DFT results

Calculations on Pd incorporated on the Y sublattice ($\mathrm{Pd_{Y}}$) in Y$_2$C$_3$N$_6$ (P$\bar{1}$) (1 in 6) with r²SCAN yield a substitution energy of 9.26 eV.
With r²SCAN, we obtain for Pd incorporated on the Ni sublattice ($\mathrm{Pd_{Ni}}$) in Ni$_2$GeO$_4$ (Fd$\bar{3}$m) (1 in 8) (remark: doubtful) a net spin moment of the cell of 16 μB.
Calculations on neutral Ge on the C site ($\mathrm{Ge_{C}}$) in SnGe$_7$C$_2$ (I$\bar{4}$m2) (50-atom cell) with DFT-LDA yield a density of states within about 0.4 eV of the Fermi level of 0.208 states/eV per atom.
Calculations on the (001) surface of FePd3Cu (Cmcm) (7.7 Å film) with WC yield a density of states within about 0.2 eV of the Fermi level of 0.769 states/eV per atom, a spin polarisation near the Fermi level of -58.27 % and a largest spin moment on one atom of 3.281 μB.
With GGA-PBEsol, we obtain for a neutral Sb interstitial in InGaAl2Sb4 (P-42m) (32-atom cell, from the pure elements) (remark: doubtful: the cell, or its vacuum, may be too small for this result) a formation energy of 0.95 eV.
Calculations on the (010) surface of BaMgO2 (Pnma) (8.7 Å film) with WC yield an electron affinity of 0.80 eV.
Calculations on Cs$_2$HfF$_4$Cl$_2$ (C2/m) with HSE yield a calculated widest gap near the Fermi level of 7.307 eV and a calculated gap between filled and empty levels of 7.307 eV.
With HSE, we obtain for Cu substituting for Ag (site 1 of 3) in Pd2Ag5 (C2/m) (1 in 20) (remark: doubtful: it includes the strain energy of another functional's geometry) a substitution energy of 0.17 eV.
Calculations on a neutral O interstitial ($\mathrm{O_{i}}$) in MgCd$_2$Zn$_4$O$_7$ (Cm) (42-atom cell, from the pure elements) with DFT-LDA (remark: doubtful: it includes the strain energy of another functional's geometry) yield a formation energy of 0.34 eV.
With PET-OMat-S (machine-learned potential), we obtain for SrCaSiGeN$_2$ (Pm) a bulk modulus of 73 GPa.
Calculations on MoRuAl (I4mm) with PET-OMat-S (machine-learned potential) yield a lowest optical phonon at the zone centre (negative if imaginary) of 235.3 cm⁻¹.
Calculations on Sc$_3$Zr (110) (P4/mmm) (9.0 Å film) with GGA-PBEsol yield a work function of 3.11 eV.